Ta2Mo2S3Se5 (space group P3m1) by HISS -> density of states within about 0.4 eV of the Fermi level 0.303 states/eV per atom
WMoNi2 (space group P4/mmm), Ta substituting for W, 1 in 8 by BEEF-vdW -> density of states within about 0.4 eV of the Fermi level 0.937 states/eV per atom
tetragonal NbNi2(001) surface (space group I4/mmm), 11.7 Å thick layer by PBEsol+DMFT -> computed band gap 0.00 eV
triclinic Ti2TaAl9 (space group P-1), substitutional Zn impurity at the Al site (site 3 of 4), sublattice concentration 1/18 by DFT (PBEsol) -> density of states within about 0.4 eV of the Fermi level 0.394 states/eV per atom
orthorhombic Cu2ZnGeS4, substitutional Ga impurity at the Ge site, sublattice concentration 1/4 by DFT (r2SCAN) -> lattice constant a 7.397 Å, lattice constant b 6.491 Å, lattice constant c 6.178 Å, mean distance from the doped site to its 4 nearest neighbours 2.280 Å, change in volume per atom 0.073 %
Ti2CuAlPt (space group Amm2) by DFT (r2SCAN) (remark: doubtful: it includes the strain energy of another functional's geometry) -> energy of formation -0.56 eV/atom
rhombohedral HfZr3Se4H8 (space group R3m) by DFT (PBEsol) -> bulk modulus 111 GPa
tetragonal Rh3Pt(100) surface (space group I4/mmm), 9.5 Å thick layer by vdW-DF-C09 -> computed band gap 0.00 eV
Fr2MgSeS (space group Ima2) by hybrid DFT (HSE06) -> computed band gap 2.90 eV
monoclinic PbTi3O7 (space group P2_1/m), substitutional Zr impurity at the Ti site (site 3 of 3), sublattice concentration 1/12 by hybrid DFT (HSE06) -> computed widest gap near the Fermi level 3.328 eV, computed gap between filled and empty levels 3.328 eV
YAgHfS4 (space group Imma) by hybrid DFT (HSE06) -> computed widest gap near the Fermi level 1.667 eV, computed gap between filled and empty levels 1.667 eV
orthorhombic La3CeCo2Ni2N2 (space group Fmmm) by DFT (PBEsol) -> density 7.573 g/cm³, mean distance to the nearest neighbour 2.327 Å, lattice constant a 7.039 Å, lattice constant b 9.995 Å, lattice constant c 10.22 Å, mean distance from La to its 2 nearest neighbours 2.559 Å
Sn3SiGe4 (space group Cm), neutral Ge vacancy (site 1 of 8), 48-atom cell by DFT (r2SCAN) -> largest shift of a host atom 2.048 Å
tetragonal CaMg4Pd2 (space group P4_2/mnm), substitutional Al impurity at the Mg site, sublattice concentration 1/16 by hybrid DFT (HSE06) -> substitution energy -0.41 eV
hexagonal SrNi2Ge (space group P6_3/mmc), neutral Ni antisite on the Ge site, 32-atom host supercell, chemical potentials taken from the elemental phases by hybrid DFT (HSE06) (remark: doubtful: it includes the strain energy of another functional's geometry) -> defect formation energy 2.00 eV
monoclinic Ca3Sn2PbHg3O6Cl6 (space group Cm) by hybrid DFT (HSE06) -> mean distance from Pb to its 3 nearest neighbours 2.404 Å, mean distance from Sn to its 3 nearest neighbours 2.183 Å
FePt3Ga (space group C2/c), (001) surface, 8.7 Å film by DFT (r2SCAN) -> work function 5.03 eV
hexagonal Y10Ga3As3 (space group P-62m) by MACE-MPA-0 (machine-learned potential) -> energy of formation -0.84 eV/atom
Ti2RhCo5 (space group I4/mmm) by DFT (r2SCAN) -> lattice constant a 5.080 Å, lattice constant c 7.212 Å
delafossite CuGaO2 (space group R-3m), Re substituting for Ga, 14.3% Re by r2SCAN+D3(BJ)-ATM (remark: doubtful: the run may have ended in a false, metastable or unconverged electronic or spin state) -> net spin moment of the cell 2.074 μB, largest spin moment on one atom 1.300 μB
double perovskite Ca3ReO6, substitutional Nb impurity at the Re site, sublattice concentration 1/4 by DFT (PBEsol) -> density of states within about 0.4 eV of the Fermi level 0.371 states/eV per atom, spin polarisation near the Fermi level 34.72 %, net spin moment of the cell 1.906 μB, largest spin moment on one atom 0.324 μB
WMoCrC3 (space group P-6), Ni substituting for Cr, 1 in 6 by DFT (r2SCAN) -> lattice constant a 4.940 Å, lattice constant c 2.767 Å, mean distance from the doped site to its 6 nearest neighbours 2.169 Å, change in volume per atom 0.400 %
trigonal Co2AlSi2 (space group P-3m1), substitutional Sb impurity at the Co site, sublattice concentration 1/12 by optB88-vdW -> density of states within about 0.4 eV of the Fermi level 0.290 states/eV per atom
Fe2PtPd (space group P2/m) by DFT (r2SCAN) -> density of states within about 0.4 eV of the Fermi level 0.598 states/eV per atom, spin polarisation near the Fermi level -53.73 %, largest spin moment on one atom 3.194 μB
tetragonal Ag4Zn5Al (space group P4/mmm) by DFT (PBEsol) -> volume 15.3 Å³/atom
Ir8In (space group I4/mmm), Cu substituting for Ir (next to 2 In and 10 Ir), 1 in 24 by DFT (PBEsol) -> density of states within about 0.4 eV of the Fermi level 1.111 states/eV per atom
tetragonal AgCu2Al2(100) surface (space group P4/mbm), 7.1 Å thick layer by DFT (r2SCAN) -> surface energy 1.16 J/m2
Nb5Se4 (space group I4/m), Ce substituting for Nb (12-fold site), 1 in 15 by DFT (PBEsol) -> substitution energy 1.13 eV
monoclinic SrLaAgSe3 (space group P2_1/m) by DFT (r2SCAN) -> energy of formation -1.79 eV/atom
trigonal TiPt3Te8 (space group P-3m1), neutral vacancy on the Te sublattice (site 1 of 4), 36-atom host supercell, chemical potentials taken from the elemental phases by r2SCAN+D3(BJ) (remark: doubtful) -> defect formation energy 1.71 eV
orthorhombic Si8C7Ge (space group Pmm2), neutral vacancy on the Si sublattice (site 4 of 6), supercell of 32 atoms by DFT (r2SCAN) -> density of states within about 0.4 eV of the Fermi level 0.137 states/eV per atom
Hf4MoC3N2 (space group R-3m), O substituting for N, 1 in 6 by DFT (PBEsol) -> density of states within about 0.4 eV of the Fermi level 0.274 states/eV per atom